DFT results

DFT-HSE06 predicts that S replacing N (6-fold site) in ordered Mg2.5Zn0.5N2 [No. 59] (1 out of 16) has a calculated largest energy gap near the Fermi level of 1.916 eV and a calculated energy separation between the highest filled and lowest empty states of 0.000 eV.

r²SCAN+rVV10 predicts that ordered MoSe0.75Te1.25 [No. 8] has a hole effective mass (harmonic mean over directions) of 1.529 m0.

DFT-r2SCAN predicts that the (110) surface plane of AgCl6Cs2Ga [No. 225] (14.3 Å slab) has a conduction band minimum below the vacuum level of 4.8 eV.

DFT-r2SCAN predicts that AlAs3In2 [No. 6] has a cell parameter a of 7.303 Å, a lattice parameter b of 4.213 Å and a c lattice constant of 10.31 Å.